Simulation summary

formula & symmetry & method & result \\
\hline
tetragonal CuGaBr$_4$ & P$\bar{4}$2c & HSE06 & average volume per atom 32 Å³/atom \\
monoclinic NH$_4$SF$_3$ & C2/m & r2SCAN+D4 & total magnetic moment per atom 0.0 μB/atom \\